First-principles data

* titanium aluminum oxide Ti$_6$Al$_2$O, film with its surfaces parallel to the (0001) planes, thickness ≈ 9 Å, indices referred to the ordered cell, Hf substituted for the outermost Ti: DFT-LDA N(E) within ~0.2 eV of E$_F$ 1.117 states/eV per atom
* PdCu$_2$In intermetallic (No. 123), neutral Pd on the In site (Pd$_\text{In}$), 32-atom supercell, referenced to the pure elements: TM (remark: doubtful: it includes the strain energy of another functional's geometry) ΔE$_f$ 0.18 eV
* Zn$_5$SSe$_2$Te$_2$ (No. 8), P substituting for Se (P$_\text{Se}$) (site 1 of 2), substitution level 1/6: r2SCAN meta-GGA ΔE$_{sub}$ 1.81 eV
* rhodium palladium silicide Rh$_2$PdSi$_2$ (No. 127): N12 computed band gap E$_g$ 0.00 eV
* zirconium niobium carbide Zr$_6$NbC$_7$ (No. 166), neutral C monovacancy (V$_\text{C}$) (site 4 of 4), 42 atoms/cell: HSE12 N(E) within ~0.4 eV of E$_F$ 0.167 states/eV per atom
* strontium manganese silicide SrMnSi (No. 129), (100) slab, 7.9 Å thick layer: r2SCAN meta-GGA magnetic moment per atom 0.80 μB/atom
* platinum indium sulfide Pt$_2$InS$_3$ (No. 164): HSEsol N(E) within ~0.4 eV of E$_F$ 0.216 states/eV per atom
* sodium silver thallium fluoride Na$_2$AgTlF$_6$ (No. 146), neutral Tl on the Ag site (Tl$_\text{Ag}$), 40 atoms/cell: r2SCAN meta-GGA (remark: doubtful) computed max. energy gap near E$_F$ 1.881 eV
* Li$_4$BaBi$_2$ intermetallic (No. 166): DFT (PBEsol) single-crystal elastic constant C13 9.15 GPa, single-crystal elastic constant C33 59.97 GPa, single-crystal elastic constant C44 16.07 GPa, Poisson's ratio from the Hill-averaged bulk and shear moduli 0.192, isotropic aggregate V$_P$ 3.221 km s⁻¹, S-wave velocity of the polycrystalline material 1.990 km s⁻¹
* CdPb$_3$Se$_3$Te (No. 160), neutral Pb on the Te site (Pb$_\text{Te}$), 32 atoms/cell: DD-RSH-CAM (remark: doubtful: the moment doesn't fit the electron count, so bands are partly filled on this k-mesh) computed max. energy gap near E$_F$ 0.272 eV, computed energy gap between occupied and unoccupied states 0.000 eV, total magnetization of the cell 0.999 Bohr magnetons, maximum local spin moment 0.197 Bohr magnetons
* Mn$_4$FeNi$_{15}$ intermetallic (No. 123), Al substituting for Ni (Al$_\text{Ni}$) (site 1 of 6), dopant: Al, 6.67%: EV93 N(E) within ~0.4 eV of E$_F$ 0.874 states/eV per atom, degree of spin polarisation around E$_F$ -13.88 %, total magnetization of the cell 24.13 Bohr magnetons, maximum local spin moment 3.367 Bohr magnetons
* cadmium aluminum tin oxide CdAl$_2$SnO$_6$ (No. 146), Na substituting for Cd (Na$_\text{Cd}$), substitution level 1/7: HSE06 hybrid DFT computed max. energy gap near E$_F$ 3.844 eV, computed energy gap between occupied and unoccupied states 0.000 eV, maximum local spin moment 0.040 Bohr magnetons